Calculated properties

CrTi2N3(10-10) surface (space group P-3m1, #164), 10.3-Å-thick slab; LDA; net spin moment 0.22 μB per atom
CoFeCd2Br8, 2D slab; r²SCAN (remark: doubtful: the cell isn't fully relaxed); net spin moment 0.58 μB per atom